Computed values

With DFT (PBEsol), we obtain for rhombohedral Ga$_5$B$_3$Sb$_8$ [R3m] a formation energy of 0.22 eV per atom.

Calculations on SrNiAuZn [R3m] with DFT (PBEsol) yield a formation energy of -0.34 eV per atom.